First-principles data

- NaCaLa3Pt5As5 (space group Cc, #9), neutral lanthanum vacancy (V_{La}), La-rich regime: r²SCAN E_form 5.5 eV
- palladium platinum selenide (PdPtSe2) (space group P42/m, #84), neutral selenium vacancy (V_{Se}), Se-rich regime: r²SCAN E_form 3.2 eV
- ZrTiSn2O6 (space group R3), neutral Ti vacancy, Ti-rich: r²SCAN E_form 10.2 eV
- NiGe(OH)6 (space group P21, #4), neutral oxygen vacancy (V_{O}), O-rich regime: r2SCAN+U E_form 3.8 eV